Simulation summary

| compound | case | theory | remark | activation barrier (from the adsorbed state) [eV] | transition-state energy (relative to the separated reactants) [eV] | reverse barrier (from the adsorbed products) [eV] | overall barrier (largest rise from any state to a later one, desorption included) [eV] |
|---|---|---|---|---|---|---|---|
| hydroxylated α-cristobalite SiO$_{2}$(101) (single silanols, 4.9 OH/nm²) | reaction O-H* + SiF4 → O-SiF3* + HF (first ligand exchange), 1.63 nm² cell | HSE06-D3(BJ)//r2SCAN+rVV10 with a CCSD(T) cluster correction | r2SCAN+rVV10 missed its lab check on barriers | 1.00 | 0.70 | 0.99 | 1.00 |